Simulation summary

Task: estimate the PBE0-D3(BJ)//ωB97X-D3(BJ) result for the gas-phase dissociation MeOCH2CH2OMe → CH3OCH2CH2OCH2 + H (parent molecule: 1,2-dimethoxyethane) (remark: not checked against measurements).
Answer: bond dissociation energy at 0 K 3.92 eV

Q: What does ωB97M-V//ωB97X-D3(BJ) give for the gas-phase dissociation RuH(CO)2 → Ru(CO)2 + H (remark: not checked against measurements)?
A: The bond dissociation energy at 0 K is 2.81 eV.